formula	space group	case	functional	remark	result
the gas-phase dissociative electron attachment e⁻ + SiHClBr2 → SiHClBr⁻ + Br	-	-	B2GP-PLYP-D3(BJ)//ωB97X-D3(BJ)	not checked against measurements	thermochemical onset at 0 K 1.51 eV
TiN(100) (clean surface)	-	reaction [C4H7O]* + Mo(cht)(CO)3 → [C4H7O]Mo(cht)(CO)2* + CO (Mo(cht)(CO)3 = tricarbonyl(cycloheptatriene)molybdenum) at a full inhibitor layer of butanal (bound by butanal → C4H7O* + ½ H2; 5.6 per nm²), 1.78 nm² supercell, gas pressure 10 Pa	transition-state theory on optB88-vdW//r2SCAN+rVV10	not checked against measurements; a spectator ligand has slipped on or left its metal; its electronic state is in doubt; with estimated vibrations	common logarithm of the net per-site reaction rate in s⁻¹ at 150 °C, competition from other reactions ignored -30.4; common logarithm of the net per-site reaction rate in s⁻¹ at 250 °C, competition from other reactions ignored -25.2; common logarithm of the net per-site reaction rate in s⁻¹ at 350 °C, competition from other reactions ignored -21.7
wet chemical oxidation of the Si-Si bond of SiH(OH)2-SiH3 (Si cluster model) with aqueous H2O2	-	stepwise oxidation mechanism, 3 additional explicit waters, etchant concentration 1 mol/L	r2SCAN-D4/SMD//B3LYP-D4	this method missed its lab check	ΔG‡ at 25 °C (maximum rise in G from the reactants or any prior minimum) 53.8 kJ mol⁻¹; log10 of the per-bond transition state theory rate in s⁻¹ at 25 °C in 1 M etchant 3.4
a-InGaZnO (In:Ga:Zn = 1:3:6)	-	O atom (bonded to 2 Ga and 2 Zn; to 1 Ga and 2 Zn without the defect; 3.56 Å from the defect) at interstitial H (charge +1; as a hydroxyl; nearest metals Zn at 2.4 Å, Zn at 2.5 Å, Zn at 2.6 Å, Zn at 2.8 Å and Zn at 2.9 Å)	HSE06 on r2SCAN geometries	such values missed their lab check; a learned potential made the glass; includes a lasting rearrangement of the glass	¹⁷O quadrupolar coupling constant C_Q -3.25 MHz
gaseous GeH(GeH3)	-	name: (germyl)hydridogermanium	binary-encounter-Bethe (BEB) theory on Hartree-Fock orbitals with an ωB97M-V threshold	not checked against measurements	total electron ionization (EI) cross-section maximum 9.45 Å²; electron impact energy at maximum σ_ion 52 eV
the gas-phase dissociation ZrMe3⁺ → ZrMe2⁺ + CH3	-	-	ωB97M-V//ωB97X-D3(BJ)	not checked against measurements	E_diss at 0 K 3.06 eV
gas-phase dissociative electron attachment e⁻ + ZrCl4(OMe2) → ZrCl3(OMe2) + Cl⁻	-	-	PBE0-D3(BJ)//ωB97X-D3(BJ)	not checked against measurements	thermochemical onset at 0 K 1.15 eV
gas-phase dissociation Ga(allyl)Me2 → Ga(allyl)Me + CH3	-	-	PBE0-D3(BJ)//ωB97X-D3(BJ)	not checked against measurements	bond dissociation energy at 0 K 3.07 eV
Pt2Al	Pnma	-	r2SCAN+rVV10//rev-vdW-DF2	not checked against measurements	harmonic ΔG of formation at 200 °C -0.881 eV/atom; harmonic ΔG of formation at 300 °C -0.880 eV/atom; harmonic ΔG of formation at 400 °C -0.879 eV/atom
gaseous RuO4	-	name: ruthenium tetroxide	B2GP-PLYP-D3(BJ)//ωB97X-D3(BJ)	the double hybrid and the other functionals disagree	vertical ionisation energy (VIE) 14.03 eV
(Li, Hf)-codoped w-AlN with Li on 8.33% and Hf on 16.7% of cation sites	-	cell and ions relaxed to zero stress, single Al36Hf8Li4N48 SQS cell	PBEsol	not checked against measurements	lattice constant a 3.215 Å; c-axis lattice parameter 4.989 Å
amorphous SiO2 with 4.1 OH per nm²	-	loss peak (mostly the O-H stretch of OH bonded to Si; the higher in wavenumber of 2 such) in the infrared difference spectrum (after less before, reacting groups only, field normal to the surface, 20 cm-1 line width) of the step O-H* + Si(nPr)Cl3 → O-Si(nPr)Cl2* + HCl, 1.5 nm² cell	r2SCAN+rVV10	not checked against measurements; one small patch, and a learned potential made the glass; the product may have lower forms	IR int. loss (normalized per cell, height-matched single line) 60 km/mol
gaseous ReOCl3⁺	-	doublet, cation of: trichlorooxorhenium	ωB97X-D3(BJ)	-	largest Cl–Re–O bond angle 119 deg
(2×1)-reconstructed Si(100) surface with one H per dimer atom, to which 0.8 HCl per nm² are then added	-	recoil ejection of SiH2 from the surface, one run with SiH2 recoiling as a unit at an initial 6.438 eV along the outward normal, bound to the surface by 2 Si–Si bonds, its Si starting 1.78 Å below the uppermost atom, 1.18 nm² supercell at 0 K	r2SCAN molecular dynamics	-	outward z-displacement of SiH2 at time 8.47 fs 0.53 Å; outward z-displacement of SiH2 at time 18.21 fs 1.06 Å; outward z-displacement of SiH2 at time 29.14 fs 1.52 Å; outward z-displacement of SiH2 at time 47.27 fs 2.03 Å; outward z-displacement of SiH2 at time 87.03 fs 2.51 Å; outward z-displacement of SiH2 at time 157.49 fs 3.01 Å
transition state in the aqueous cleavage of the Si-C bond of SiF3-CH3 (a cluster model of a low-k organosilicate) by HF	-	no further explicit waters, etchant at 1 mol/L, direct path with no adduct; at this point: Si-F forms, Si-C breaks and H transfer	B3LYP-D4/C-PCM	-	Si–C distance to the leaving group 1.943 Å; magnitude of the imaginary wavenumber 892 1/cm; Si-F distance (forming bond) 1.864 Å; angle between the incoming and leaving groups at the reaction center 80 deg
gas-phase reaction GeH2Br2 → GeH2Br + Br	-	-	ωB97M(2)//PBE0-D3(BJ)	-	bond-breaking enthalpy at 298 K 337.7 kJ mol⁻¹